DFT results

According to ωB97M-V//r2SCAN+rVV10, the reaction N-H* + PCl3 → N-PCl2* + HCl on amorphous Si3N4 with 4.3×10¹⁴ cm⁻² NH2 and 4.3×10¹⁴ cm⁻² NH (supercell area of 1.16 nm²) (remark: not checked against measurements; its edge-sharing tetrahedra may be unusually reactive; one patch of a glass that a learned potential made; the adsorbed by-product has given its proton to another atom; the slab has a lower form) has a ΔE, separated reactants → adsorbed products of -2.05 eV and a desorption energy E_des of the gas-phase product of 1.26 eV.
At the rev-vdW-DF2 level, surface decomposition of CHOH* to COH* + H* on the Si termination of NiSi2(111) (remark: not checked against measurements) shows a surface reaction energy ΔE, each adsorbate in its own cell of 0.65 eV.
According to rev-vdW-DF2, the reaction CCHCHC* → CHCHC* + C* on Al-terminated γ-TiAl(110) (remark: not checked against measurements) has a surface reaction energy ΔE, each adsorbate in its own cell of 0.48 eV.
According to r2SCAN+rVV10//rev-vdW-DF2, the reaction Mo(OH)* → Mo* + OH* on Mo(111) (remark: this method puts whole depositions too far uphill) has a surface reaction energy ΔE, each adsorbate in its own cell of 0.36 eV.
According to optB88-vdW//rev-vdW-DF2, SiHCH2CHCH2 dissociation into CH2CHCH2 and SiH on the Si-terminated (011) surface of IrSi (lattice axes b < a < c) (remark: not checked against measurements) has a surface reaction energy ΔE, each adsorbate in its own cell of 0.10 eV.
At the r2SCAN+rVV10//rev-vdW-DF2 level, the decomposition of chemisorbed or physisorbed CH3O to surface-bound HCHO and H on Al/Ni-terminated NiAl(110) (remark: not checked against measurements) shows a surface reaction energy ΔE, each adsorbate in its own cell of 0.53 eV.
At the RPBE//rev-vdW-DF2 level, the reaction CH3OH* → CH3* + OH* on Al-terminated θ-CuAl2(001) (remark: not checked against measurements) shows a surface reaction energy ΔE, each adsorbate in its own cell of -1.65 eV.
According to rev-vdW-DF2, HCOOH(ads) → HCO(ads) + OH(ads) on Ru(10-11) (remark: not checked against measurements) has a surface reaction energy ΔE, each adsorbate in its own cell of -1.13 eV.
At the optB88-vdW//rev-vdW-DF2 level, bond scission in SiH2N(C(CH3)(NCH(CH3)2))(CH(CH3)2)* giving iPr-amd* + SiH2* on CoSi2(110) with mixed Co/Si termination (iPr-amd: N,N'-diisopropylacetamidinate) (remark: not checked against measurements) shows a surface reaction energy ΔE, each adsorbate in its own cell of -0.12 eV.
At the RPBE//rev-vdW-DF2 level, the reaction Me-amd* → CH3NC(CH3)NCH2* + H* on Al/Ir-terminated IrAl(110) (Me-amd: N,N'-dimethylacetamidinate) (remark: not checked against measurements) shows a surface reaction energy ΔE, each adsorbate in its own cell of -0.24 eV.
At the optB88-vdW//rev-vdW-DF2 level, the reaction MoO(NH)Cl4* → MoOCl4* + NH* on Mo/N-terminated β-Mo2N(001) (remark: this method puts whole depositions too far uphill) shows a surface reaction energy ΔE, each adsorbate in its own cell of -2.17 eV.
According to r2SCAN+rVV10//rev-vdW-DF2, the reaction CH2NH* → CHNH* + H* on Rh(111) (remark: not checked against measurements; the slab's lower magnetic state isn't used) has a surface reaction energy ΔE, each adsorbate in its own cell of -0.35 eV.
According to optB88-vdW//rev-vdW-DF2, the reaction SiCl2F* → SiCl2* + F* on Si-terminated NbSi2(10-12) (remark: not checked against measurements) has a surface reaction energy ΔE, each adsorbate in its own cell of 0.15 eV.
According to RPBE//rev-vdW-DF2, the reaction SiH2N(C(CH3)(NCH3))(CH3)* → SiHN(C(CH3)(NCH3))(CH3)* + H* on Ir(111) (remark: not checked against measurements) has a surface reaction energy ΔE, each adsorbate in its own cell of -1.09 eV.
At the rev-vdW-DF2//r2SCAN+rVV10 level, the ligand transfer F* + Hacac → acac* + HF, which hands acac to a top Al atom (originally bonded to 3 O and 3 F) on fluorinated α-Al2O3(0001), with 15.3 F per nm² (1.37 nm² cell) (remark: not checked against measurements; a surface atom is also pulled from its site; the product has a lower form) shows a ΔE_rxn (separated reactants → separated products) of 2.28 eV and a desorption energy of the product molecule of 0.78 eV.
According to HSE06-D3(BJ)//r2SCAN+rVV10, the reaction NH3(g) → NH2* + H* (dissociative adsorption; NH2 goes to the Ga atom and H to the N atom) at two bonded surface atoms (bare Ga and bare N) on clean GaN(10-10) surface (surface supercell of 1.32 nm²) (remark: not checked against measurements; a state may be no true minimum) has a product energy referenced to the separated reactants of -2.01 eV.
According to rev-vdW-DF2, surface decomposition of CH2OH* to CHOH* + H* on the Al termination of Al3Ta(110) (remark: not checked against measurements) has a surface reaction energy ΔE, each adsorbate in its own cell of 1.07 eV.
At the optB88-vdW//rev-vdW-DF2 level, the reaction WH2* + H* → WH* + H2* on W(110) (remark: this method puts whole depositions too far uphill) shows a surface reaction energy ΔE, each adsorbate in its own cell of 1.28 eV.
According to optB88-vdW//rev-vdW-DF2, surface decomposition of AlFI2* to AlFI* + I* on the Al termination of Al3Ti(110) (remark: this method puts whole depositions too far uphill) has a surface reaction energy ΔE, each adsorbate in its own cell of 0.17 eV.
At the rev-vdW-DF2 level, the TaN(10-11) surface reaction Ta(NH2)Cl2* → Ta(NH2)Cl* + Cl* (ε phase, N-terminated slab) (remark: this method puts whole depositions too far uphill) shows a surface reaction energy ΔE, each adsorbate in its own cell of -0.53 eV.
According to optB88-vdW//r2SCAN+rVV10, the reaction Si-H* + RuO4 → Si-(RuO4·H)* on (0001)-oriented 4H-SiC whose topmost Si atoms each carry one chemisorbed H (supercell area of 0.98 nm²) (remark: not checked against measurements; on the hexagonally stacked one of this polytype's two terraces) has a ΔE, separated reactants → adsorbed products of -2.68 eV.
At the r2SCAN+rVV10 level, the reaction Al-N + HBr → Al-Br + H-N of one molecule with one Al-N bond in AlN in the amorphous state (typical-bond average, N = 3) (remark: this method missed its lab check on reaction energies; a learned potential made the glass; the search is unsure in glasses with a metal; at some sites the attacked bond doesn't fully break; at some sites it includes a lasting rearrangement of the glass) shows an energy of the product minus that of the free molecule plus the empty glass of 3.51 eV.
At the r2SCAN+rVV10//rev-vdW-DF2 level, the reaction H2* + F* → HF* + H* on Si-terminated C54-TiSi2(111) (remark: not checked against measurements) shows a surface reaction energy ΔE, each adsorbate in its own cell of 0.68 eV.
According to r2SCAN+rVV10, the reaction Si-C + NH3 → Si-NH2 + H-C of one molecule with one Si-C bond in hydrogenated amorphous silicon carbonitride (SiCN:H) with 39% H (modelled as Si36N22C28H54) (lowest found in a search over such bonds) (remark: this method missed its lab check on reaction energies; the glass is a bond-switching model) has an energy of the product minus that of the free molecule plus the empty glass of -1.58 eV.